DFT results

## zirconium orthogermanate (Cmmm), ε_biax = +1.5% in the (001) plane, all other strains zero
hybrid DFT (HSE06) results
calculated band gap: 3.02 eV

## Zn5S2SeTe2 (Cm), -2% biaxial strain parallel to (001)
GW (G₀W₀@r2SCAN) results
calculated band gap: 2.24 eV

## Hf2TaTi3N6 (R32)
HSE12+SOC results
calculated band gap: 0.00 eV

## Sr2HfPtO6 (C2/m), +3% biaxial strain parallel to (001)
SOGGA11-X results
calculated band gap: 5.69 eV

## YAg3P (P4mm), at the lattice parameters of YPt3P
mBEEF results
calculated band gap: 0.00 eV

## SbAs3O4F4 (P1)
vdW-DF3-opt1 results
calculated band gap: 3.42 eV

## ordered Mg0.5Zn0.5Te (I-42d), +1% biaxial strain parallel to (110)
SG4 results
calculated band gap: 1.69 eV

## InGa2P3 (C2/m)
DFT (r2SCAN) results
calculated band gap: 0.82 eV

## Cu3AgCl4 (I-42m), -1.6% biaxial strain parallel to (001)
DFT (LDA) results
calculated band gap: 0.28 eV

## CaAu2Ge2 (I4/mmm)
DFT (r2SCAN) results
calculated band gap: 0.00 eV

## Y2Zn4Al3Ga (C222)
r2SCAN+rVV10 results
calculated band gap: 0.00 eV

## Au2In2BiSb (P-4m2), +2% biaxial strain parallel to (001)
SCAN+rVV10 results
calculated band gap: 0.00 eV

## Ba4SbTe2Br (I4/mmm)
DFT (LDA) results
calculated band gap: 0.32 eV

## half-Heusler ZrNiGe (F-43m), -1.5% biaxial strain parallel to (001)
DFT (PBEsol) results
calculated band gap: 0.66 eV

## dipotassium polonide (I4/mmm)
PBEsol+SOC results
calculated band gap: 1.03 eV

## Ir4Ni2AlIn5 (I4/mmm)
HSEsol results
calculated band gap: 0.00 eV